First-principles data

crystal, system, functional, remark, result
interstitial C defect in the near-interface region of an Al2O3/4H-SiC(0001) stack, "2.8 Å into the amorphous Al2O3 from interface 1, the Si face, (0001), of 4H-SiC against Al2O3, bonded to 1 Al + 2 O at charge +2, bonded to 2 Al + 1 H + 1 O at charge -2", HSE06, one site in one model; its rebonding leaves an atom further out short of a bond; the defect moves or rebonds away from this site; its depth differs with its charge; this method missed its lab check, transition level above valence band of 4H-SiC (+2/0) 1.03 eV; transition level below conduction band of 4H-SiC (+2/0) 2.11 eV; transition level above valence band of amorphous Al2O3 (+2/0) 2.90 eV; transition level below conduction band of amorphous Al2O3 (+2/0) 2.54 eV
interstitial hydrogen near the interface between nitrided SiO2 and 4H-SiC(11-20), "depth of 4.9 Å in amorphous SiO2 from interface 2, 1 O neighbor(s) in charge state +1, 1 Si neighbor(s) in charge state -1", HSE06, one site in one model; a metastable level; its depth differs with its charge; this method missed its lab check, transition level above valence band of 4H-SiC (0/-1) 1.64 eV; transition level below conduction band of 4H-SiC (0/-1) 1.49 eV; transition level above valence band of amorphous SiO2 (0/-1) 4.21 eV; transition level below conduction band of amorphous SiO2 (0/-1) 3.26 eV